DFT results

compound, symmetry, system, lab value, method, remark, magnetic moment [μB per atom]
La1 O6 Ru2 Sc1, R3, -, -, DFT-PBEsol, -, 0.20
tetragonal rutile VO₂, -, -0.75% uniaxial strain along [110], -, DFT (LDA), -, 0.32
As1 Np1 Se1, P4/nmm, -, -, PBEsol+SOC, -, 1.06
Al1 Tm1 Zn1, P6₃/mmc, -, -, DFT-PBEsol, -, 0.45
FeRhAu, P4/nmm, -, -, LDA (VWN), -, 0.94
C8H12Cl4N4O2V2, P-1, -, -, HSE06+D3, -, 0.06
In4 V1, Im3̄m, -, -, DFT-PBEsol, -, 0.18
Chevrel-phase NpMo6Se8, R-3, +1% biaxial strain in the (0001) plane, -, DFT-PBEsol, -, 0.22
K1 Mn2 S2, I4/mmm, -, -, DFT (LDA), doubtful: the result may owe much to the strain of another method's geometry, 0.76
MnBeSe2, P-4m2, spins up-up-down, -, r2SCAN0, -, 0.42
ordered Ta₀.₇₅Nb₀.₂₅FeCoGa, P4̄3m, at 4 GPa, -, DFT-PBEsol, -, 0.25
Fe1 La1 O3, Pnma, -, "saturation moment per atom 0.0088 μB (orthorhombic perovskite, single crystal, in a saturating field, weak ferromagnetic moment of canted antiferromagnet)", DFT-PBEsol, -, 0.58
Bi3 Fe1 La2 Rh4, P4̄m2, -, -, DFT-r2SCAN, not the ground state, 0.28
Ni2 O7 P1 V1, Cm, spins up-up-down, -, N12, -, 0.12
Co3 Ir1 Ni1, Imm2, +1% biaxial strain in the (010) plane, -, DFT-r2SCAN, -, 0.00
Mn3 Ni1 Si4, R3, -, -, DFT-PBEsol, -, 0.13